Computed values

With GGA-PBEsol, we obtain for Pt8Ge3Si5 (Pm) (+1% biaxial strain in the (001) plane) a DOS within ~0.4 eV of EF of 0.254 states/eV per atom, a strain-induced change in total energy of 2.430 meV/atom and an average in-plane stress (tensile positive) of 2.474 GPa. Calculations on Ta2VNbO10 (Amm2) with GGA-PBE yield an a-axis length of 7.071 Å, a unit-cell parameter b of 7.111 Å, a c-axis lattice parameter of 9.330 Å, a ρ_calc of 4.713 g/cc, an average distance from each atom to its closest neighbor of 1.826 Å and a d_min(Ta–first shell) of 1.862 Å. Calculations on NbLaBa₂O₆ (C2/m, #12) with GGA-PBE (remark: doubtful) yield a harmonic mean of the directional hole effective masses of 2.708 m_0. Calculations on Ga₂In₄P₃As₃ (Cm, #8) (biaxial ε∥ = +3%, (001) plane) with LDA yield a strain-induced change in total energy of 18.00 meV/atom and an average in-plane stress (tensile positive) of 3.868 GPa. Calculations on Pb6SSe3Te2 (Pm) (+1.5% uniaxial strain along [001]) with GGA-PBEsol (remark: doubtful: the gap is so narrow that the bands may be inverted) yield a conduction-band effective mass of 0.12 m_0. Calculations on a 2D form of MoNbTe₄ (strained +1% along both in-plane axes) with LDA yield a DOS within ~0.2 eV of EF of 0.762 states/eV per atom. Calculations on CuIn2SnO6 (P-6m2) (at 20 GPa) with AM05 yield a DOS within ~0.2 eV of EF of 0.250 states/eV per atom, a spin polarisation of the electronic states near the Fermi level of 57.79 % and a largest atomic spin magnetic moment of 0.524 μB. Calculations on titania(B) (uniaxially strained by +2% along [010], zero transverse strain) with GGA-PBE yield an average distance from each atom to its closest neighbor of 1.878 Å, a d_min(Ti–first shell) of 1.781 Å and a first-shell Ti bond distance (max.) of 2.160 Å.